Within G0W0@ωB97X-D3(BJ)//ωB97X-D3(BJ), gaseous MnCp(CO)(NCMe) (name: (acetonitrile)(carbonyl)(cyclopentadienyl)manganese) (remark: not checked against measurements; a ground state's spin is unsure) is found to have a binding energy of the occupied level numbered 19 from the HOMO, degenerate sets counted once of 17.5 eV, a binding energy of the occupied level numbered 20 from the HOMO, degenerate sets counted once of 18.1 eV, a binding energy of the occupied level numbered 21 from the HOMO, degenerate sets counted once of 22.0 eV, a binding energy of the occupied level numbered 22 from the HOMO, degenerate sets counted once of 25.6 eV, a binding energy of the occupied level numbered 23 from the HOMO, degenerate sets counted once of 26.4 eV and a binding energy of the occupied level numbered 24 from the HOMO, degenerate sets counted once of 29.6 eV.

Within G0W0@ωB97X-D3(BJ)//ωB97X-D3(BJ), gaseous La(iPr-fmd) (name: (N,N'-diisopropylformamidinato)lanthanum) (remark: not checked against measurements; a ground state's spin is unsure) is found to have a binding energy of the occupied level numbered 19 from the HOMO, degenerate sets counted once of 23.7 eV, a binding energy of the occupied level numbered 20 from the HOMO, degenerate sets counted once of 24.8 eV, a binding energy of the occupied level numbered 21 from the HOMO, degenerate sets counted once of 25.5 eV, a binding energy of the occupied level numbered 22 from the HOMO, degenerate sets counted once of 25.6 eV, a binding energy of the occupied level numbered 23 from the HOMO, degenerate sets counted once of 27.2 eV and a binding energy of the occupied level numbered 24 from the HOMO, degenerate sets counted once of 29.4 eV.